formula  symmetry  case  functional  remark  result
PbZnSeTe  P3m1  sheet, 1 layer  HSE06+BSE  -  binding energy of the first direct exciton 0.458 eV; lowest dipole-allowed exciton energy 1.499 eV
tetragonal ordered GaAs0.25Sb0.75  P-4m2, #115  Si-on-Ga substitution (next to 2 As and 2 Sb), 1 out of 16  r2SCAN  doubtful  substitutional energy 1.3 eV
monoclinic ZrSe2Br2  C2/m, #12  Nb-on-Zr substitution, 1 out of 10  HISS  -  computed largest energy gap near the Fermi level 2.335 eV; computed energy of the lowest unoccupied state relative to the highest occupied state 2.335 eV; total spin magnetic moment of the cell 1 Bohr magnetons; max. atomic spin moment ms 0.773 Bohr magnetons
tetragonal Al3Rb2  I4/mmm, #139  -  MACE-MPA-0 (machine-learned potential)  -  E_form 0.1 eV per atom